{"compound": "otherwise H-terminated Si(001)-(2×1)", "system": "reaction H2O(g) → OH* + H* (dissociative adsorption; OH goes to the Si atom and H to the Ge atom) at the two atoms of one dimer (bare Si and bare Ge), 2.36 nm² cell", "method": "transition-state theory on ωB97M-V//r²SCAN+rVV10 with a CCSD(T) cluster correction", "remark": "r2SCAN+rVV10 missed its lab check on barriers", "log10 of the rate constant of crossing the barrier in s⁻¹ (from the adsorbed state, 800 °C)": 10.8, "log10 of the rate constant of crossing the barrier in s⁻¹ (from the adsorbed state, 1000 °C)": 11.0}
{"compound": "α-cristobalite SiO2(101) with 4.9 single silanols per nm²", "system": "reaction O-Si(nPr)Cl2* + H2O → O-Si(nPr)Cl(OH)* + HCl (co-reactant's ligand exchange; following O-H* + Si(nPr)Cl3 → O-Si(nPr)Cl2* + HCl; the grafted Si is bonded to one O of the surface), 1.63 nm² cell", "method": "transition-state theory on ωB97M-V//r²SCAN+rVV10", "remark": "r2SCAN+rVV10 missed its lab check on barriers", "log10 of the rate constant of crossing the barrier in s⁻¹ (from the adsorbed state, 300 °C)": 6.3, "log10 of the rate constant of crossing the barrier in s⁻¹ (from the adsorbed state, 400 °C)": 7.1}